First-principles data

Calculations on the reaction O-H* + Ru(cymene)(chd) → O-Ru(chd)(cymene·H)* (Ru(cymene)(chd) = (1,3-cyclohexadiene)(p-cymene)ruthenium) on TiN(111), with a full layer of O in the places of the next N, and H on one O in three (0.93 nm² cell, gas at 10 Pa) with transition-state theory on optB88-vdW//r2SCAN+rVV10 (remark: r2SCAN+rVV10 missed its lab check on sticking probabilities; crowded by its periodic images; from a constrained structure, not a true saddle; the product can fall back, so it assumes a further step that takes 1 s; with estimated vibrations) yield a log10 of the net rate per site in s⁻¹ at 150 °C, ignoring competing reactions of -13.2, a log10 of the net rate per site in s⁻¹ at 250 °C, ignoring competing reactions of -11.5, a log10 of the net rate per site in s⁻¹ at 350 °C, ignoring competing reactions of -12.0 and a log10 of the net rate per site in s⁻¹ at 450 °C, ignoring competing reactions of -12.4. Calculations on the reaction C5H9O2* → C5H9O* + O* at a full inhibitor layer of pivalic acid (bound by tBuCOOH → C5H9O2* + ½ H2; 3.4 per nm²) on clean Cu(111) surface (1.48 nm² surface unit cell) with transition-state theory on rev-vdW-DF2//r2SCAN+rVV10 (remark: r2SCAN+rVV10 missed its lab check on layers' densities and losses; faster ways of decomposing weren't searched; other bonds change too; the product can fall back, so it assumes a further step that takes 1 s; the products may lie far above their lowest places; with estimated vibrations) yield a log10 of the net rate per site in s⁻¹ at 150 °C, ignoring competing reactions of -18.4, a log10 of the net rate per site in s⁻¹ at 250 °C, ignoring competing reactions of -15.0, a log10 of the net rate per site in s⁻¹ at 350 °C, ignoring competing reactions of -12.6 and a log10 of the net rate per site in s⁻¹ at 450 °C, ignoring competing reactions of -10.9. Calculations on the reaction [C6H5N]H* + InCp → [C6H5N]In* + CpH (InCp = (cyclopentadienyl)indium) at a full inhibitor layer of aniline (bound by aniline + OH* → C6H6N* + H2O; 4.5 per nm²) on a-Al₂O₃ (7.2 OH/nm²) (1.11 nm² periodic slab, gas held at 10 Pa) with transition-state theory on ωB97M-V//r2SCAN+rVV10 (remark: not checked against measurements; from a constrained structure, not a true saddle; one patch of a glass that a learned potential made; the final products' energy is unknown; the slab has a lower form; with estimated vibrations) yield a log10 of the net rate per site in s⁻¹ at 150 °C, ignoring competing reactions of -40.0, a log10 of the net rate per site in s⁻¹ at 250 °C, ignoring competing reactions of -32.3 and a log10 of the net rate per site in s⁻¹ at 350 °C, ignoring competing reactions of -27.1. With transition-state theory on optB88-vdW//r2SCAN+rVV10, we obtain for the reaction CCTBA → C12H9Co2O6* + H* (by C-H scission; CCTBA = dicobalt hexacarbonyl tert-butylacetylene) at a full inhibitor layer of butanethiol (bound by BuSH → C4H9S* + ½ H2; 5.7 per nm²) on clean Ru(0001) surface (1.57 nm² periodic slab, gas held at 10 Pa) (remark: not checked against measurements; a surface atom is drawn up, over an unknown barrier; from a constrained structure, not a true saddle; the final products' energy is unknown; with estimated vibrations) a log10 of the net rate per site in s⁻¹ at 150 °C, ignoring competing reactions of -68.4, a log10 of the net rate per site in s⁻¹ at 250 °C, ignoring competing reactions of -56.5 and a log10 of the net rate per site in s⁻¹ at 350 °C, ignoring competing reactions of -48.3. Calculations on the reaction [C7H5O2]* + Hf(NMe2)4 → NMe2* + [C7H5O2]Hf(NMe2)3* (Hf(NMe2)4 = tetrakis(dimethylamido)hafnium) at a full inhibitor layer of benzoic acid (bound by PhCOOH + OH* → C7H5O2* + H2O; 5.0 per nm²), less one molecule per cell, on amorphous HfO2 with 6.7 OH per nm² (1.19 nm² cell, gas at 10 Pa) with transition-state theory on HSE06-D3(BJ)//r2SCAN+rVV10 (remark: not checked against measurements; from a constrained structure, not a true saddle; one patch of a glass that a learned potential made; the final products' energy is unknown; with estimated vibrations) yield a log10 of the net rate per site in s⁻¹ at 150 °C, ignoring competing reactions of -47.5, a log10 of the net rate per site in s⁻¹ at 250 °C, ignoring competing reactions of -39.9 and a log10 of the net rate per site in s⁻¹ at 350 °C, ignoring competing reactions of -34.7. With transition-state theory on rev-vdW-DF2//r2SCAN+rVV10, we obtain for the reaction MoCl5 → MoCl4* + Cl* at a full inhibitor layer of butylsilane (bound by SiH3(nBu) → SiC4H11* + ½ H2; 4.7 per nm²) on clean W(110) surface (1.48 nm² periodic slab, gas held at 10 Pa) (remark: not checked against measurements; from a constrained structure, not a true saddle; its electronic state is in doubt; other bonds change too; the adsorbed precursor is ionized, so this holds only at about one per cell; the inhibitors move aside, over an unknown barrier; the top is only an upper limit; the top may be a constrained point on the way into the layer; with estimated vibrations) a log10 of the net rate per site in s⁻¹ at 250 °C, ignoring competing reactions of -2.7, a log10 of the net rate per site in s⁻¹ at 400 °C, ignoring competing reactions of -2.3 and a log10 of the net rate per site in s⁻¹ at 550 °C, ignoring competing reactions of -2.0. Calculations on the reaction O-[C10H23Si]* + HfCl4 → O-HfCl3* + [C10H23Si]Cl at a full inhibitor layer of (dimethylamino)dimethyl(octyl)silane (bound by SiMe2(nOct)(NMe2) + H* → SiC10H23* + C2H7N; 2.8 per nm²), less one molecule per cell, on a-SiO₂ (4.1 OH/nm²) (1.45 nm² periodic slab, gas held at 10 Pa) with transition-state theory on HSE06-D3(BJ)//r2SCAN+rVV10 (remark: not checked against measurements; an unconfirmed saddle; one patch of a glass that a learned potential made; the reference layer relaxed to a lower form; the separated products may be too high; the slab has a lower form; with estimated vibrations) yield a log10 of the net rate per site in s⁻¹ at 150 °C, ignoring competing reactions of -14.9, a log10 of the net rate per site in s⁻¹ at 250 °C, ignoring competing reactions of -12.0 and a log10 of the net rate per site in s⁻¹ at 350 °C, ignoring competing reactions of -10.2. Calculations on the reaction MoO2Br2 → MoOBr2* + O* at a full inhibitor layer of butanethiol (bound by BuSH → C4H9S* + ½ H2; 5.9 per nm²) on clean Mo(110) surface (1.54 nm² periodic slab, gas held at 10 Pa) with transition-state theory on optB88-vdW//r2SCAN+rVV10 (remark: not checked against measurements; from a constrained structure, not a true saddle; the adsorbed precursor is ionized, so this holds only at about one per cell; the inhibitors move aside, over an unknown barrier; the top may be a constrained point on the way into the layer; with estimated vibrations) yield a log10 of the net rate per site in s⁻¹ at 250 °C, ignoring competing reactions of -18.2, a log10 of the net rate per site in s⁻¹ at 400 °C, ignoring competing reactions of -14.3 and a log10 of the net rate per site in s⁻¹ at 550 °C, ignoring competing reactions of -11.8. With transition-state theory on optB88-vdW//r2SCAN+rVV10, we obtain for the reaction O-[C3H9Si]* + Hf(NMe2)4 → O-Hf(NMe2)3* + [C3H9Si]NMe2 (Hf(NMe2)4 = tetrakis(dimethylamido)hafnium) at a full inhibitor layer of (dimethylamino)trimethylsilane (bound by SiMe3(NMe2) + H* → SiC3H9* + C2H7N; 2.8 per nm²), less one molecule per cell, on OH-terminated wz-CoO(0001), 5.7 bridge-bonded OH per nm², a model for cobalt's native oxide (1.40 nm² periodic slab, gas held at 10 Pa) (remark: not checked against measurements; this method nearly closes the oxide's gap; with estimated vibrations) a log10 of the net rate per site in s⁻¹ at 150 °C, ignoring competing reactions of -9.2, a log10 of the net rate per site in s⁻¹ at 250 °C, ignoring competing reactions of -8.9 and a log10 of the net rate per site in s⁻¹ at 350 °C, ignoring competing reactions of -8.6. Calculations on the reaction [C2H4S2]H* + Ru(EtCp)2 → [C2H4S2]Ru(EtCp)* + EtCpH (Ru(EtCp)2 = bis(ethylcyclopentadienyl)ruthenium) at a full inhibitor layer of 1,2-ethanedithiol (bound by ethanedithiol + NH2* → C2H5S2* + NH3; 3.4 per nm²), less one molecule per cell, on a-Si₃N₄ with 4.3 NH₂/nm² and 4.3 NH/nm² (1.16 nm² periodic slab, gas held at 10 Pa) with transition-state theory on rev-vdW-DF2//r2SCAN+rVV10 (remark: not checked against measurements; a lower path may exist; its edge-sharing tetrahedra may be unusually reactive; one patch of a glass that a learned potential made; the product can fall back, so it assumes a further step that takes 1 s; the reference layer relaxed to a lower form; the slab has a lower form; with estimated vibrations) yield a log10 of the net rate per site in s⁻¹ at 150 °C, ignoring competing reactions of -12.0, a log10 of the net rate per site in s⁻¹ at 250 °C, ignoring competing reactions of -12.1 and a log10 of the net rate per site in s⁻¹ at 350 °C, ignoring competing reactions of -9.8.